{"compound": "orthorhombic Sc₃CoSn₂", "space_group": "#62", "method": "DFT-r2SCAN", "Fermi-level density of states g(EF) in the presence of SOC [per eV per atom]": 0.41}
{"compound": "BaCoAl4", "space_group": "Pmma", "method": "DFT-r2SCAN", "interband part of Im ε(ω) at a photon energy of 3 eV": 17, "interband part of Im ε(ω) at a photon energy of 5 eV": 7.6}
{"compound": "orthorhombic La₂Mg₄NiRu", "space_group": "#38", "method": "DFT-r2SCAN", "K0 [GPa]": 52}
{"compound": "Li7UO6", "space_group": "R3", "method": "DFT-HSE06", "computed electronic band gap [eV]": 4.0}
{"compound": "KOH·4H2O", "space_group": "P21/c", "method": "r²SCAN+rVV10", "hole effective mass along c [mₑ]": 7.0}
{"compound": "rhombohedral MnGeSe₃", "space_group": "#148", "method": "r²SCAN+rVV10", "magnetization M [μ_B/atom]": 0.8}
{"compound": "trigonal Ba₃Ho₂WO₉", "space_group": "#164", "method": "DFT-r2SCAN", "minimum tungsten–oxygen bond distance d_min [Å]": 1.93, "minimum holmium–oxygen bond distance d_min [Å]": 2.14, "minimum barium–oxygen bond distance d_min [Å]": 2.89}
{"compound": "tetragonal Ce₂WC₂", "space_group": "#136", "method": "DFT-r2SCAN", "n(Ce 5d) per atom summed over filled states": 2.3, "occupied Ce 5d band centre relative to EF [eV]": -2.60, "n(Ce 4f) per atom summed over filled states": 1.1, "occupied Ce 4f band centre relative to EF [eV]": -0.69, "n(W 5d) per atom summed over filled states": 4.6, "n(C 2p) per atom summed over filled states": 3.1}
{"compound": "monoclinic K₂AcPuSe₄", "space_group": "#10", "method": "r²SCAN+rVV10 shifted to the HSE06 gap", "computed absorption threshold measured from the band-gap energy [eV]": 0.56, "threshold energy for direct absorption of 10 per micrometer [eV]": 3.78, "α at 589 nm (direct transitions only) [per μm]": 0.00, "ideal solar conversion efficiency of a 0.5 micron thick PV cell without phonon-assisted absorption [%]": 7.4}
{"compound": "monoclinic Sc₂Hf₂N₃", "space_group": "#12", "method": "DFT-r2SCAN", "mean Bader atomic volume of scandium [Å³]": 10.9, "mean Bader atomic volume of hafnium [Å³]": 15.7, "mean Bader atomic volume of nitrogen [Å³]": 13.1}
{"compound": "triclinic K₂Au₂SnS₄", "space_group": "#2", "system": "119Sn Mössbauer parameters", "method": "r²SCAN+rVV10", "Sn isomer shift δ (vs. CaSnO₃ or SnO₂) [mm/s]": 1.40, "Sn quadrupole splitting [mm/s]": 0.37, "Sn-site Vzz [×10²¹ V/m²]": -4.22, "EFG asymmetry parameter η at the Sn site": 0.64}
{"compound": "orthorhombic IrS₂ (iridium disulfide)", "space_group": "#62", "method": "r²SCAN shifted to the HSE06 gap", "zero-frequency electronic refractive index": 3.71, "ε∞": 13.8, "real part of the complex refractive index at 589 nm": 4.45, "long-wavelength birefringence": 0.353, "589 nm birefringence": 0.680, "threshold energy for direct absorption of 1 per micrometer [eV]": 1.35}
{"compound": "hexagonal SrAl₂As₂", "space_group": "#194", "method": "r²SCAN + SOC", "valence-band spin splitting Δv [meV]": 0.00, "k-linear spin-splitting coefficient of the valence band [eV Å]": 0.00, "CB spin splitting [meV]": 0.00, "conduction-band spin-splitting coefficient α [eV Å]": 0.00}
{"compound": "tetragonal AgGaTe₂ (silver gallium telluride)", "space_group": "#115", "method": "r²SCAN+rVV10", "mean energy of the filled tellurium 5s states measured from the valence band edge [eV]": -11.65, "n(Te 5p) per atom summed over filled states": 4.4, "mean energy of the filled tellurium 5p states measured from the valence band edge [eV]": -3.01}
{"compound": "monoclinic Cs₄Tc₆Se₁₃", "space_group": "#15", "method": "r²SCAN+rVV10", "energy separation ΔE to the next valence band [eV]": 0.07}
{"compound": "orthorhombic YRh₂B₂", "space_group": "#70", "method": "DFT-r2SCAN", "wavelength of the dip in reflectivity [nm]": 660, "dip reflectance [%]": 40}